First-principles data

Formula & Case & Functional & Remark & Formation energy at charge 0 [eV] & Formation energy at charge -2 [eV] \\
\hline
oxygen interstitial in low-density a-InGaZnO4 with a density of 5.24 g cm⁻³ & site mean, EF set to the CBM, μ = ½E(O2) & HISS & a learned potential made the glass; not checked against measurements, and a related check on crystals missed & 0.87 & -1.98 \\